Computed values

1. AlSb (aluminium antimonide), Nb_Al: r2SCAN+rVV10 (remark: the spin is unsure) number of singly occupied orbitals in the +1 charge state 1, number of singly occupied orbitals in the 0 charge state 2, number of singly occupied orbitals in the -1 charge state 3, number of singly occupied orbitals in the -2 charge state 2, μ_Nb in the PAW sphere at defect charge state q = +1 0.82 μ_B, μ_Nb in the PAW sphere at defect charge state q = 0 1.42 μ_B
2. bulk crystalline GaF3 (R-3c), etch reaction GaF3(s) + pyridine(g) → GaF3(py)(g) (py = pyridine): RPBE//r2SCAN+rVV10 (remark: only r2SCAN+rVV10 has a lab check's verdict) overall reaction energy, normalised to the number of atoms removed -0.20 eV
3. Mn-substituted 2H-MoSe2 (P63/mmc, 4.17% of Mo replaced, N_Mn = 6.7×10²⁰ cm⁻³), bulk layered material, dopants in the neutral charge state, periodically repeated, pristine-host r2SCAN+rVV10 cell, C2v (mm2) point symmetry at the dopant site, without SOC: LAK on r2SCAN+rVV10 geometries (remark: not checked against measurements; another form is close in energy, and other methods may prefer it; the valence band edge is ill-defined) calculated band center of the majority-spin Mn d states within the gap relative to E_VBM 0.95 eV, calculated lower edge of the majority-spin in-gap Mn d band relative to the VBM 0.80 eV, calculated majority-spin Mn d gap-level top, E − E_VBM 1.06 eV, occupancy of the majority-spin Mn d-like gap state 0.0 %, localisation on the Mn atom of the majority-spin in-gap Mn d band 38 %
4. (10-10) LaCl3 surface, reaction La(CF3COO)* + 2 Cl* → La vacancy + LaCl2(CF3COO)(g) at a top La atom (originally bonded to 8 Cl), periodic surface cell, 1.96 nm² in area: r2SCAN+rVV10 (remark: not checked against measurements) energy change on desorption of the etch product 5.06 eV